Simulation summary

Q: What does DFT-PBEsol give for Hf4B3C (Pm-3m, cubic) (remark: doubtful)?
A: The HfC–HfB mixing energy (Fm-3m endmembers as reference) is 23.89 meV atom⁻¹.